Calculated properties

When NaMg4(AsO4)3 [I-42d] is calculated with r2SCAN (remark: signs depend on the cell's orientation), the piezoelectric charge constant (d14) is -2.3 pC/N and the piezoelectric charge constant (d36) is -1.8 pC/N.

We ran r2SCAN+U and HSE06 on Mg₂MnTaO₆ [P1] (remark: signs depend on the cell's orientation) and found that its piezoelectric charge constant (d31) is 0.8 pC/N, its piezoelectric charge constant (d32) is 3.4 pC/N, its piezoelectric charge constant (d33) is -3.6 pC/N, its piezoelectric charge constant (d34) is -7.5 pC/N, its piezoelectric charge constant (d35) is 0.4 pC/N and its piezoelectric charge constant (d36) is 0.4 pC/N.

When 10H-SiC [P3m1] is calculated with r2SCAN (remark: signs depend on the cell's orientation), the piezoelectric charge constant (d15) is 0.1 pC/N, the piezoelectric charge constant (d22) is 0.0 pC/N, the piezoelectric charge constant (d31) is 0.0 pC/N and the piezoelectric charge constant (d33) is 0.1 pC/N.

We ran r2SCAN and HSE06 on alpha-Li₂MnSnS₄ (remark: signs depend on the cell's orientation) and found that its piezoelectric charge constant (d15) is 9.4 pC/N, its piezoelectric charge constant (d24) is 7.5 pC/N, its piezoelectric charge constant (d31) is 3.4 pC/N, its piezoelectric charge constant (d32) is 4.4 pC/N and its piezoelectric charge constant (d33) is -7.2 pC/N.